Calculated properties

With HSE06 hybrid DFT, we obtain for the tetragonal VNa2KSe4 (100) surface (I-42m, tetragonal) (11.2 Å thick film) an IP of 6.08 eV. Calculations on the tetragonal ordered Sr0.5Ca0.5O (110) surface (P4/mmm, tetragonal) (22.3 Å thick film) with HSE06 hybrid DFT yield an IP of 4.47 eV. Calculations on a sheet of ThSrBr6 with HISS yield an IP of 7.91 eV. With DFT (PBEsol), we obtain for the tetragonal ordered Cd0.4Hg0.4Zn0.2Te (100) surface (I-4m2, tetragonal) (6.8 Å thick film) an IP of 4.93 eV. Calculations on a sheet of monoclinic ordered SnSe1.5Te0.5 (Pm, monoclinic) (2L) with HSE06+D3 (remark: doubtful) yield an IP of 6.01 eV. With r2SCAN meta-GGA, we obtain for the monoclinic ordered In0.4Al0.6P0.6As0.4 (010) surface (Cm, monoclinic) (6.1 Å thick film) an IP of 5.63 eV. Calculations on a (001) film of potassium manganate(VII) (around 11 Å in thickness) with HSE06 hybrid DFT yield an IP of 8.66 eV. With r²SCAN+rVV10, we obtain for the tetragonal Zn3BeS4 (100) surface (I-42m, tetragonal) (13.1 Å thick film) an IP of 6.67 eV. Calculations on the (010) surface of BiAsS3 (Pnma) (3.8 Å film) with DFT-LDA yield an IP of 5.53 eV. Calculations on the (001) surface of Rh2WO6 (P42/mnm) (9.0 Å film) with rMS-RPBEl yield an IP of 3.94 eV. With r²SCAN+D3(BJ), we obtain for a sheet of monoclinic InBiSb2Se6 (Cm, monoclinic) (2L) (remark: doubtful) an IP of 5.36 eV. With r2SCAN meta-GGA, we obtain for the tetragonal ordered CdSe0.5Te0.5 (100) surface (P4/nmm, tetragonal) (8.3 Å thick film) an IP of 5.07 eV.